HSE06 hybrid DFT predicts that RaCd$_{2}$As$_{2}$ [P$\bar{3}$m1] (remark: without LO-TO splitting) has a highest optical phonon frequency at Γ of 163 cm^-1.